First-principles data

Q: What does LAK on r2SCAN geometries give for an O atom (bonded to 1 Ga and 2 Zn; 3.34 Å from the defect) at an O vacancy holding two H (charge 0; as two H on metals; the missing O was bonded to 1 Ga and 2 Zn; nearest metals Zn at 1.7 Å, Ga at 2.2 Å, Zn at 2.6 Å, Zn at 3.3 Å and Ga at 3.7 Å) in low-density amorphous structure of InGaZnO4 at 5.53 grams per cubic centimetre (remark: such values missed their lab check; a learned potential made the glass; includes a lasting rearrangement of the glass)?
A: The ¹⁷O C_Q is 5.20 MHz.